First-principles data

compound	space group	system	theory	remark	result
tetragonal BaTiO3	P4mm	interstitial Pt	DD-RSH-CAM	the perfect host is probably unstable at 0 K; a lower state may be missing; spin-orbit coupling matters here, and is left out; less sure for a partly filled d or f shell; this method missed its lab check	transition level ε(4+/3+) measured from the VBM 0.54 eV; transition level ε(4+/3+) measured down from the CBM 3.78 eV; transition level ε(3+/2+) measured from the VBM 0.96 eV; transition level ε(3+/2+) measured down from the CBM 3.36 eV
a free-standing (010) film of 6 cation layers cut from polar orthorhombic (Pca21) Hf0.5Zr0.5O2	-	polar axis c, Hf and Zr in alternate planes, with 2 × (O added as a peroxide) on each face per 27 Å² cell	one-shot HSE06 on r2SCAN+rVV10 orbitals and geometries	not checked against measurements; the k-mesh can miss a band edge	ionization potential (IP) at the face with the higher vacuum level 8.77 eV; ionization energy of the surface with the lower vacuum level 7.60 eV; electron affinity χ on the side with the higher vacuum level 4.46 eV; EA (lower-vacuum-level face) 3.30 eV
monoclinic ZrO2	P21/c	Al on Zr's site next to Ta on Zr's site, charge +1, spin 1/2, about C1 symmetry, nucleus: Ta with 7 O at 1.95 to 2.26 Å, part of the defect, 4.04 Å from the atom with the most spin	HSE06	transition-metal guests' couplings missed their lab check; a lower, rearranged state exists; the PAW potential made test molecules' isotropic parts too large; the isotropic part lacks core polarization; in a test radical the isotropic part was over 25% off the all-electron value	¹⁸¹Ta isotropic hyperfine constant a 0.85 MHz
amorphous In-Ga-Zn oxide (In:Ga:Zn = 2:1:1)	-	Ga atom (neighbours O at 1.80, 1.85, 1.89 and 1.93 Å; nearest metal In at 2.92 Å; 1.67 Å from the defect) at an O vacancy (charge +2; the missing O was bonded to 1 In and 2 Ga; nearest metals Ga at 1.7 Å, Ga at 2.2 Å, In at 2.3 Å, Zn at 3.1 Å and In at 3.3 Å)	LAK ΔSCF on r2SCAN geometries	not checked against measurements; a learned potential made the glass; includes a lasting rearrangement of the glass; without the cell's charged background, about 0.2 eV higher per unit of positive charge	Ga 2p core-level binding energy shift relative to the Ga average in the defect-free film 0.28 eV